Computed values

DFT-PBEsol gives GaAlN2 in P4/mmm (at 10 GPa) a cell length a of 2.891 angstrom, a length of lattice vector c of 4.092 angstrom, a density ρ of 6.056 g cm⁻³, an average nearest-neighbour interatomic distance of 2.044 angstrom, a shortest center-to-vertex distance in the Al coordination polyhedron of 2.044 angstrom and a maximum first-shell bond length around aluminum of 2.046 angstrom. DFT-PBEsol predicts that ScInAlN3 in P3m1 has a formation enthalpy of -1.02 eV per atom. DFT-HSE06 predicts that AlBN2 in P3m1 (ε_biax = -1.2% in the (10-10) plane) has a calculated band gap of 5.56 eV. MACE-MPA-0 (machine-learned potential) predicts that V3MoAl2N2 in P3m1 has an elastic constant C44 of 107.4 GPa, a Poisson's ratio (Voigt–Reuss–Hill average) of 0.306, a polycrystalline longitudinal sound velocity of 7.625 km s⁻¹, a S-wave velocity of the polycrystalline material of 4.030 km s⁻¹ and a Debye temperature from elastic constants of 588.2 K.